Crystal	Case	Theory	Remark	Log10 of the uptake rate on H-terminated Si(110) over that on SiO2 (400 °C)	Log10 of the uptake rate on H-terminated Si(110) over that on SiO2 (500 °C)	Log10 of the uptake rate on H-terminated Si(110) over that on SiO2 (600 °C)
Si(110), with one H on each top Si atom versus amorphous SiO2 with 4.1 OH per nm²	initial uptake of PCl3 with no inhibitor, precursor partial pressure 10 Pa	transition-state theory on r2SCAN+rVV10 (no better than guessing on published processes)	this method missed its lab check on sticking probabilities; first steps on ideal surfaces, not a film's selectivity; one patch of a glass that a learned potential made; the slab has a lower form; this approach missed its lab check on selectivity	-6.2	-5.3	-4.6